[RuF4(H2O)2]- in aqueous media, octahedral, doublet | ωB97M-V/SMD//B3LYP-D4 with no outer waters | HOMO energy level (E$_{HOMO}$) -8.377 eV | LUMO eigenvalue (state may have diffuse character) 0.423 eV | continuum solvation free energy ΔG$_{solv}$ -357.7 kJ/mol | dipole moment relative to the centre of mass 0.12 D
wurtzite aluminum nitride, B-for-Al substitution, neutral, 1e20 defects/cm³ | HSE06 (partly with r2SCAN force constants) + T-matrix and Boltzmann transport (remark: the same calculation in r2SCAN missed its lab check) | average phonon-defect relaxation rate 1/τ at 2 THz, mass mismatch only 0.040 ns⁻¹ | average phonon-defect relaxation rate 1/τ at 3 THz, mass mismatch only 0.20 ns⁻¹ | average phonon-defect relaxation rate 1/τ at 4 THz, mass mismatch only 0.60 ns⁻¹ | average phonon-defect relaxation rate 1/τ at 6 THz, mass mismatch only 3.1 ns⁻¹ | average phonon-defect relaxation rate 1/τ at 8 THz, mass mismatch only 18 ns⁻¹ | average phonon-defect relaxation rate 1/τ at 12 THz, mass mismatch only 64 ns⁻¹
a-InGaZnO$_4$ at a low density of 5.53 g/cm³, In atom (with a share of the trapped electrons; neighbours O at 2.14, 2.18 and 2.22 Å; nearest metal In at 3.05 Å; 4.12 Å from the defect) at interstitial H (charge -1; as a hydroxyl; nearest metals Ga at 2.4 Å, Ga at 2.5 Å, Zn at 2.5 Å, Zn at 2.7 Å and In at 2.9 Å) | r2SCAN ΔSCF (remark: not checked against measurements; a learned potential made the glass; metals trap two of the electrons, and in HSE06 such forms are almost never as stable as charge +1; includes a lasting rearrangement of the glass; without the cell's charged background, about 0.2 eV higher per unit of positive charge) | indium 3d core-level binding energy minus its mean value in the film without defects -0.21 eV
a-SiO$_2$ (1.4 free OH nm⁻²), etch step (*O)3Si(OH) + HF(g) → (*O)2SiF(OH) + *OH (HF breaking the Si-O back bond), at the Si that starts bonded to O at 1.62, O at 1.64, O at 1.64 and O at 1.66 Å, whose 1.64 Å bond breaks, 1.45 nm² cell | r2SCAN+rVV10 (remark: one patch of a glass that a learned potential made; one site of one small amorphous model; the surface is metastable, as it has a lower form; charges from the smooth valence density) | combined Bader charge of the atoms originally in the gas phase, with the products still adsorbed -0.18 e
the reaction Ru(dmpd)2(g) + 7 HCHO(g) → Ru(s) + 7 C2H2(g) + 7 CO(g) + 11 H2(g), dmpd: 2,4-dimethylpentadienyl | r2SCAN+rVV10//rev-vdW-DF2 (remark: this method missed its lab check, putting depositions too far uphill) | electronic energy change of the reaction, ΔE 21.97 eV | ΔG$_{rxn}$ (200 °C, each gas at 1 bar) 7.77 eV | ΔG$_{rxn}$ (300 °C, each gas at 1 bar) 5.37 eV | ΔG$_{rxn}$ (400 °C, each gas at 1 bar) 2.93 eV
m-hafnium oxide, H-for-O substitution, on the 4e site with 3 Hf + 1 O neighbours at a mean 2.19 Å | r2SCAN meta-GGA | shortest H–Hf bond length, q = 0 2.07 Å | off-center displacement of H (charge state 0) 0.09 Å | shortest H–Hf bond length, q = -1 2.03 Å | off-center displacement of H (charge state -1) 0.41 Å
otherwise H-saturated Si(001)(2×1) containing rebonded SB steps, reaction PH2* + H* → PH* + H2(g) (elimination from an adsorbed fragment; the group's H leaves with the other site's H) at two neighbouring rebonded atoms at a step's foot (Si-PH2 and Si-H), 4.73 nm² cell | transition-state theory on RPBE//r2SCAN+rVV10 (remark: not checked against measurements; the saddle may be that of another motion) | log10[k(400 °C)/s⁻¹] -1.3 | log10[k(600 °C)/s⁻¹] 2.6 | log10[k(800 °C)/s⁻¹] 5.1 | log10[k(1000 °C)/s⁻¹] 6.8
amorphous In$_2$O$_3$, O atom (bonded to 3 In; 3.21 Å from the defect) at an O vacancy holding one H (charge +1; as H on metal; the missing O was bonded to 4 In; nearest metals In at 1.9 Å, In at 2.2 Å, In at 2.3 Å, In at 2.5 Å and In at 3.7 Å) | r2SCAN meta-GGA (remark: such values missed their lab check; a learned potential made the glass) | oxygen-17 quadrupolar coupling C_Q 4.43 MHz | EFG asymmetry parameter η 0.53
the reaction Mo(CH2CHCH2)4(g) + 2 H2(g) → Mo(s) + 6 C2H4(g) | CCSD(T) with measured sublimation enthalpies | reaction enthalpy ΔH at T = 298 K -0.12 eV